DFT results

| compound | symmetry | system | functional | remark | result |
|---|---|---|---|---|---|
| hexachlorobenzene (C$_6$Cl$_6$) | - | - | MVS | doubtful | hole effective mass (harmonic mean over directions) 2.480 m_0 |
| C$_{10}$H$_6$In$_2$F$_4$N$_4$ | C2/m, no. 12 | - | HISS | doubtful | hole effective mass (harmonic mean over directions) 2.920 m_0 |
| C$_{10}$H$_{10}$F$_6$IN$_2$P | C2/m, no. 12 | - | r2SCAN+D4 | - | hole effective mass (harmonic mean over directions) 1.687 m_0 |
| Li3VO4 | P2/c | -2% uniaxial strain along [010] | GGA-PBEsol | - | hole effective mass (harmonic mean over directions) 1.391 m_0; E$_{strained}$ − E$_{unstrained}$ 2.128 meV atom⁻¹; tension-positive uniaxial stress -3.693 GPa |